Computed values

Task: estimate the DFT-PBE result for a neutral As vacancy (site 3 of 3) in Al7P4As3 in R3m (42-atom cell, from the pure elements).
Answer: formation energy 3.75 eV